Computed values

C5H12Br3Cu2N in P-1 was studied in r2SCAN+rVV10, where its electric field gradient (EFG) V$_{zz}$ at nitrogen nuclei equals -1.14 ×10²¹ V/m², its (V$_{xx}$ − V$_{yy}$)/V$_{zz}$ at the N site equals 0.90, its modulus of the nitrogen nuclear quadrupole coupling e²Qq/h equals 0.562 MHz and its highest-frequency N NQR line equals 0.548 MHz.